First-principles data

| Compound | Case | Method | Remark | Isotropic hyperfine parameter a for ¹¹B [MHz] | b(¹¹B) (A∥ = a + 2b) [MHz] |
|---|---|---|---|---|---|
| h-BN | boron-site magnesium (Mg_B), at the measured lattice, charge 0, spin 1/2, about C1 symmetry, nucleus: B with 3 N at 1.41 to 1.47 Å, 3.97 Å from the atom with the most spin | r2SCAN on HSE06 geometries | in a test radical the isotropic part was over 25% off the all-electron value | 1.95 | 2.80 |